Simulation summary

HSE06 gives CuCsF₄ [I4/mcm, #140] a computed direct gap E_g^dir of 4.16 eV.
HSE06 gives HeAlF₃ [P-62m, #189] a computed direct gap E_g^dir of 11.62 eV.
HSE06 gives Sr3TeS2 [C2/m] a computed direct gap E_g^dir of 3.18 eV.
r2SCAN gives RbMnCrF6 [F-43m] a computed direct gap E_g^dir of 2.78 eV.